compound; space group; functional; remark; ΔH_mix relative to Cs2LiGaF6 (P-3m1) and Cs2LiGaH6 (P-3m1) [meV per atom]
Cs2LiGaH4F2; C2/m; GGA-PBE; doubtful: it includes the strain energy of another functional's geometry; -12.82